With r2SCAN with HSE06 band edges, we obtain for Ge on B's site in PdB2O4 in I-42d (site 8d at 1.0 0.25 0.12, in the growth that favours it most) (remark: further charges may be stable) a formation energy with the Fermi level at midgap of 1.92 eV.
Calculations on a Pt_Pd center in MgPd₂PtO₆ in Cmmm, #65 (in equilibrium with the phases into which the crystal would decompose) with r2SCAN with HSE06 band edges (remark: further charges may be stable) yield a formation energy with the Fermi level at midgap of 0.06 eV.